wurtzite ZnO (P63mc), vacancy of O next to interstitial H, net spin 0 μB at charge +3 and 1 μB at charge +2, in a metastable form at charge +3 by DD-r²SCAN (remark: one charge is never the lowest (negative U); the pair isn't bound at some charges; one vibration describes it poorly; from an extrapolated curve; such values missed their lab check) -> Huang–Rhys factor in charge state +2, starting from the geometry of charge state +3 59